Simulation summary

We ran ωB97X-D3(BJ) on gaseous GeCl3(NiPr2) (name: trichloro(diisopropylamino)germane) and found that its largest Cl-Ge-N angle is 114 degrees.
When gaseous GeCl3(NEtMe)⁻ (doublet, anion of: trichloro(ethylmethylamino)germane) is calculated with ωB97X-D3(BJ), the largest Cl-Ge-N angle is 103 degrees.